DFT results

MACE-MPA-0 (machine-learned potential) predicts that the rubidium indium hafnium oxide RbInHf2O6 (P4/mmm) (remark: without LO-TO splitting) has an ω_max(Γ) of 624 cm^-1.